Computed values

r2SCAN gives Bi2W3O10(TeO3)2 (C2/c) a vibrational free energy (50 K) of 66 meV/atom, a vibrational free energy (100 K) of 63 meV/atom, a vibrational free energy (200 K) of 51 meV/atom, a vibrational free energy (298 K) of 32 meV/atom, a vibrational free energy (600 K) of -63 meV/atom and a vibrational free energy (1000 K) of -245 meV/atom.
r2SCAN predicts that trigonal Li₂CeN₂ (P3̄m1) has a vibrational free energy (50 K) of 62 meV/atom, a vibrational free energy (100 K) of 61 meV/atom, a vibrational free energy (200 K) of 53 meV/atom, a vibrational free energy (298 K) of 37 meV/atom, a vibrational free energy (600 K) of -48 meV/atom and a vibrational free energy (1000 K) of -218 meV/atom.
r2SCAN+U predicts that Ga2V2O7 (C2/c) has a vibrational free energy (50 K) of 72 meV/atom, a vibrational free energy (100 K) of 70 meV/atom, a vibrational free energy (200 K) of 62 meV/atom, a vibrational free energy (298 K) of 46 meV/atom, a vibrational free energy (600 K) of -36 meV/atom and a vibrational free energy (1000 K) of -201 meV/atom.
r2SCAN gives tetragonal Cu₂GaAlS₄ (I4̄2m) a vibrational free energy (50 K) of 43 meV/atom, a vibrational free energy (100 K) of 40 meV/atom, a vibrational free energy (200 K) of 25 meV/atom, a vibrational free energy (298 K) of 1 meV/atom, a vibrational free energy (600 K) of -114 meV/atom and a vibrational free energy (1000 K) of -324 meV/atom.
r2SCAN gives Cs2Th(NO3)6 (P21/c) a vibrational free energy (50 K) of 98 meV/atom, a vibrational free energy (100 K) of 95 meV/atom, a vibrational free energy (200 K) of 81 meV/atom, a vibrational free energy (298 K) of 60 meV/atom, a vibrational free energy (600 K) of -35 meV/atom and a vibrational free energy (1000 K) of -210 meV/atom.
r2SCAN+rVV10 predicts that orthorhombic InGaSeS₂ (Cmc2₁) has a vibrational free energy (50 K) of 34 meV/atom, a vibrational free energy (100 K) of 30 meV/atom, a vibrational free energy (200 K) of 11 meV/atom, a vibrational free energy (298 K) of -18 meV/atom, a vibrational free energy (600 K) of -149 meV/atom and a vibrational free energy (1000 K) of -382 meV/atom.
r2SCAN gives triclinic CuZrF₆ (P1̄) a vibrational free energy (50 K) of 49 meV/atom, a vibrational free energy (100 K) of 46 meV/atom, a vibrational free energy (200 K) of 31 meV/atom, a vibrational free energy (298 K) of 8 meV/atom, a vibrational free energy (600 K) of -103 meV/atom and a vibrational free energy (1000 K) of -308 meV/atom.
r2SCAN predicts that tetragonal RbNbO₃ (P4mm) has a vibrational free energy (50 K) of 58 meV/atom, a vibrational free energy (100 K) of 56 meV/atom, a vibrational free energy (200 K) of 42 meV/atom, a vibrational free energy (298 K) of 21 meV/atom, a vibrational free energy (600 K) of -83 meV/atom and a vibrational free energy (1000 K) of -277 meV/atom.
r2SCAN predicts that perovskite LaInO₃ has a vibrational free energy (50 K) of 52 meV/atom, a vibrational free energy (100 K) of 50 meV/atom, a vibrational free energy (200 K) of 38 meV/atom, a vibrational free energy (298 K) of 17 meV/atom, a vibrational free energy (600 K) of -85 meV/atom and a vibrational free energy (1000 K) of -278 meV/atom.
r2SCAN gives LaIr2 (Fd-3m) a vibrational free energy (50 K) of 19 meV/atom, a vibrational free energy (100 K) of 12 meV/atom, a vibrational free energy (200 K) of -16 meV/atom, a vibrational free energy (298 K) of -55 meV/atom, a vibrational free energy (600 K) of -221 meV/atom and a vibrational free energy (1000 K) of -501 meV/atom.
r2SCAN gives tetragonal Fe₃VSe₄ (P4̄) a vibrational free energy (50 K) of 33 meV/atom, a vibrational free energy (100 K) of 28 meV/atom, a vibrational free energy (200 K) of 9 meV/atom, a vibrational free energy (298 K) of -21 meV/atom, a vibrational free energy (600 K) of -155 meV/atom and a vibrational free energy (1000 K) of -392 meV/atom.
r2SCAN+rVV10 gives Nd2TeS2 (P-3m1) a vibrational free energy (50 K) of 28 meV/atom, a vibrational free energy (100 K) of 23 meV/atom, a vibrational free energy (200 K) of 1 meV/atom, a vibrational free energy (298 K) of -33 meV/atom, a vibrational free energy (600 K) of -178 meV/atom and a vibrational free energy (1000 K) of -429 meV/atom.
r2SCAN predicts that rhombohedral Ba₄Nb₂WO₁₂ (R3m) has a vibrational free energy (50 K) of 58 meV/atom, a vibrational free energy (100 K) of 55 meV/atom, a vibrational free energy (200 K) of 43 meV/atom, a vibrational free energy (298 K) of 22 meV/atom, a vibrational free energy (600 K) of -80 meV/atom and a vibrational free energy (1000 K) of -271 meV/atom.
r2SCAN+rVV10 gives monoclinic Bi₂OS₂ (C2/m) a vibrational free energy (50 K) of 36 meV/atom, a vibrational free energy (100 K) of 30 meV/atom, a vibrational free energy (200 K) of 9 meV/atom, a vibrational free energy (298 K) of -23 meV/atom, a vibrational free energy (600 K) of -160 meV/atom and a vibrational free energy (1000 K) of -402 meV/atom.
r2SCAN predicts that monoclinic PbTi₃O₇ (P2₁/m) has a vibrational free energy (50 K) of 66 meV/atom, a vibrational free energy (100 K) of 64 meV/atom, a vibrational free energy (200 K) of 55 meV/atom, a vibrational free energy (298 K) of 38 meV/atom, a vibrational free energy (600 K) of -50 meV/atom and a vibrational free energy (1000 K) of -222 meV/atom.
r2SCAN gives monoclinic SrCu₂(TeO₃)₂Cl₂ (P2₁) a vibrational free energy (50 K) of 53 meV/atom, a vibrational free energy (100 K) of 50 meV/atom, a vibrational free energy (200 K) of 35 meV/atom, a vibrational free energy (298 K) of 12 meV/atom, a vibrational free energy (600 K) of -98 meV/atom and a vibrational free energy (1000 K) of -300 meV/atom.
r2SCAN+rVV10 predicts that orthorhombic CsFeS₂ (Immm) has a vibrational free energy (50 K) of 32 meV/atom, a vibrational free energy (100 K) of 26 meV/atom, a vibrational free energy (200 K) of 3 meV/atom, a vibrational free energy (298 K) of -31 meV/atom, a vibrational free energy (600 K) of -176 meV/atom and a vibrational free energy (1000 K) of -427 meV/atom.
r2SCAN predicts that monoclinic Cu₂As₂O₇ (C2/c) has a vibrational free energy (50 K) of 72 meV/atom, a vibrational free energy (100 K) of 70 meV/atom, a vibrational free energy (200 K) of 59 meV/atom, a vibrational free energy (298 K) of 41 meV/atom, a vibrational free energy (600 K) of -48 meV/atom and a vibrational free energy (1000 K) of -221 meV/atom.
r2SCAN+rVV10 predicts that monoclinic SrSeO₃ (P2₁/c) has a vibrational free energy (50 K) of 59 meV/atom, a vibrational free energy (100 K) of 56 meV/atom, a vibrational free energy (200 K) of 42 meV/atom, a vibrational free energy (298 K) of 20 meV/atom, a vibrational free energy (600 K) of -85 meV/atom and a vibrational free energy (1000 K) of -279 meV/atom.
r2SCAN predicts that cubic WAl₁₂ (Im3̄) has a vibrational free energy (50 K) of 44 meV/atom, a vibrational free energy (100 K) of 42 meV/atom, a vibrational free energy (200 K) of 31 meV/atom, a vibrational free energy (298 K) of 10 meV/atom, a vibrational free energy (600 K) of -96 meV/atom and a vibrational free energy (1000 K) of -294 meV/atom.
r2SCAN+rVV10 gives monoclinic CrPSe₃S (C2/m) a vibrational free energy (50 K) of 40 meV/atom, a vibrational free energy (100 K) of 36 meV/atom, a vibrational free energy (200 K) of 19 meV/atom, a vibrational free energy (298 K) of -8 meV/atom, a vibrational free energy (600 K) of -133 meV/atom and a vibrational free energy (1000 K) of -356 meV/atom.
r2SCAN predicts that marcasite-type RuSb₂ (Pnnm) has a vibrational free energy (50 K) of 30 meV/atom, a vibrational free energy (100 K) of 27 meV/atom, a vibrational free energy (200 K) of 8 meV/atom, a vibrational free energy (298 K) of -21 meV/atom, a vibrational free energy (600 K) of -154 meV/atom and a vibrational free energy (1000 K) of -390 meV/atom.
r2SCAN+U gives cubic CaMn₇O₁₂ a vibrational free energy (50 K) of 64 meV/atom, a vibrational free energy (100 K) of 62 meV/atom, a vibrational free energy (200 K) of 55 meV/atom, a vibrational free energy (298 K) of 39 meV/atom, a vibrational free energy (600 K) of -45 meV/atom and a vibrational free energy (1000 K) of -213 meV/atom.
r2SCAN predicts that orthorhombic La₂ZrO₅ (Pnma) has a vibrational free energy (50 K) of 54 meV/atom, a vibrational free energy (100 K) of 52 meV/atom, a vibrational free energy (200 K) of 40 meV/atom, a vibrational free energy (298 K) of 19 meV/atom, a vibrational free energy (600 K) of -82 meV/atom and a vibrational free energy (1000 K) of -273 meV/atom.